Calculated properties

* β-Si3N4(0001) surface with 6.0 NH2 and 6.0 NH groups per nm², N atom (in a molecule with no bond to the surface; bonded to 2 C and Hf; one of 3 alike) of intact adsorbed HfCp(NMe2)3, areal coverage of 0.67 per square nanometer: HSE06 ΔSCF on r²SCAN+rVV10 geometries (remark: its lab check passed, but had no case like this) N 1s core-level binding energy (CLBE, from the surface's pre-adsorption vacuum level, aligned to one measured peak) 402.20 eV, N 1s relative binding energy (substrate line set to zero) 1.76 eV
* GaN(10-10) with coadsorbed NH2 and H, one on each first-layer Ga and N atom, respectively, surface N atom (bonded to 2 H and Ga, and to Hf of the adsorbate; 0.1 Å above the adsorbate-free surface's top heavy atom; one of 2 alike) beside intact adsorbed HfCl4, areal coverage of 1.01 per square nanometer: HSE06 ΔSCF on r²SCAN+rVV10 geometries (remark: its lab check passed, but had no case like this) N 1s core-level binding energy (CLBE, from the surface's pre-adsorption vacuum level, aligned to one measured peak) 402.77 eV, N 1s relative binding energy (substrate line set to zero) 1.59 eV
* hydroxylated α-Al2O3(0001) slab carrying 15.3 bridging OH groups per square nanometer of surface, N atom (in a molecule with no bond to the surface; bonded to H, C and Si; accepting an H bond from O) of intact adsorbed SiH2(NHtBu)2, areal coverage of 0.73 per square nanometer: HSE06 ΔSCF on r²SCAN+rVV10 geometries (remark: its lab check passed, but had no case like this) N 1s core-level binding energy (CLBE, from the surface's pre-adsorption vacuum level, aligned to one measured peak) 402.91 eV
* α-cristobalite SiO2(101) with 4.9 Q³ silanols/nm², N atom (in C3H11AlNO3; bonded to 3 C and Al) of the adsorbed product of the step O-AlH2(NMe3)* + O3 → O-AlH(NMe3)(OOOH)* (earlier: AlH3(NMe3) binds at O-H and loses H as H2), areal coverage of 0.61 per square nanometer: HSE06 ΔSCF on r²SCAN+rVV10 geometries (remark: its lab check passed, but had no case like this; the product may have lower forms) N 1s core-level binding energy (CLBE, from the surface's pre-adsorption vacuum level, aligned to one measured peak) 407.01 eV
* surface-fluorinated (-111)-oriented monoclinic HfO2 (fluorine areal density 18.3 nm⁻²), N atom (bonded to 2 C and Hf; one of 2 alike) of intact adsorbed HfCp(NMe2)3, areal coverage of 0.76 per square nanometer: HSE06 ΔSCF on r²SCAN+rVV10 geometries (remark: its lab check passed, but had no case like this; the surface is metastable, as it has a lower form; a bond of the surface opens) N 1s core-level binding energy (CLBE, from the surface's pre-adsorption vacuum level, aligned to one measured peak) 404.25 eV
* bare Mo(110) slab, N atom (bonded to 2 C and Ta) of intact adsorbed Ta(NtBu)(NEt2)3, areal coverage of 0.65 per square nanometer: r²SCAN ΔSCF on r²SCAN+rVV10 geometries (remark: its lab check passed, but had no case like this) N 1s core-level binding energy (CLBE, Fermi-level reference, aligned to one measured peak) 397.91 eV
* bare TiN(100), surface N atom (bonded to 5 Ti, and to Al of the adsorbate; level with the adsorbate-free surface's top heavy atom) beside the adsorbed product of the step AlMe3 → AlMe2* + Me*, coverage 0.86 per nm²: PBEsol ΔSCF on r²SCAN+rVV10 geometries (remark: its lab check passed, but had no case like this; the program warned about the relaxation's electronic state; the product may have lower forms) N 1s core-level binding energy (CLBE, Fermi-level reference, aligned to one measured peak) 397.38 eV, N 1s relative binding energy (substrate line set to zero) -0.06 eV
* monoclinic ZrO2(010) sandwiched between TiN(001) electrodes with an excess of 5.5 O atoms/nm², N atom (bonded to 6 Ti at 2.10 to 2.20 Å; 2.9 Å from the defect's centre; 4.3 Å into the electrode from the electrode's other outer plane) at O on N's site (4.3 Å into the electrode from the electrode's outer plane) in a stack: r²SCAN ΔSCF (remark: atoms' shifts narrowly missed their lab check; one small model of the interface) N 1s XPS peak position in binding energy (EF = 0, calibrated to one measured peak) 397.13 eV, N 1s binding energy shift with respect to the average peak position within the electrode without the defect -0.05 eV
* orthorhombic Hf0.5Zr0.5O2 film between (001)-oriented tungsten electrodes, added N atom (bonded to 1 W at 1.90 Å and 2 Zr at 2.11 Å; 1.8 Å into the orthorhombic Hf0.5Zr0.5O2 from the electrode's outer plane that the polarization points away from) at N on O's site (1.8 Å into the orthorhombic Hf0.5Zr0.5O2 from the electrode's outer plane that the polarization points away from) in a stack: r²SCAN ΔSCF (remark: atoms' shifts narrowly missed their lab check; one small model of the interface; the oxide's binding energies are probably too high) N 1s XPS peak position in binding energy (EF = 0, calibrated to one measured peak) 396.09 eV
* θ-TaN(0001), with a full layer of NH in the places of the next N, surface N atom (bonded to H and 3 Ta, and to Ta of the adsorbate; 0.1 Å above the adsorbate-free surface's top heavy atom; one of 2 alike) beside the adsorbed product of the step N-TaCl4* + H → N-TaCl3* + HCl (earlier: TaCl5 binds at N-H and loses Cl as HCl), areal coverage of 1.12 per square nanometer: RPBE ΔSCF on r²SCAN+rVV10 geometries (remark: its lab check passed, but had no case like this; an idealized termination; the program warned about the relaxation's electronic state; the slab is probably too thin, so it may be 0.4 eV off; the product may have lower forms) N 1s core-level binding energy (CLBE, Fermi-level reference, aligned to one measured peak) 397.52 eV, N 1s relative binding energy (substrate line set to zero) -0.50 eV
* hydroxylated bixbyite In2O3(111), with 3.4 bridging OH per nm², N atom (in C4H13N2OSn; bonded to 2 C and Sn, and to In of the surface) of the adsorbed product of the step O-Sn(NMe2)3* + H2O → O-Sn(NMe2)2(OH)* + HNMe2 (earlier: Sn(NMe2)4 binds at O-H and loses NMe2 as HNMe2), coverage 0.56 per nm²: HSE06 ΔSCF on r²SCAN+rVV10 geometries (remark: its lab check passed, but had no case like this; the product may have lower forms) N 1s core-level binding energy (CLBE, from the surface's pre-adsorption vacuum level, aligned to one measured peak) 402.64 eV
* bare Co(0001) slab, N atom (in C2H5N; bonded to 2 C, and to 2 Co of the surface) of the adsorbed product of the step NMe2* → MeN=CH2* + H* (earlier: NMe2 is adsorbed alone), areal coverage of 1.19 per square nanometer: PBEsol ΔSCF on r²SCAN+rVV10 geometries (remark: its lab check passed, but had no case like this; the product may have lower forms) N 1s core-level binding energy (CLBE, Fermi-level reference, aligned to one measured peak) 398.58 eV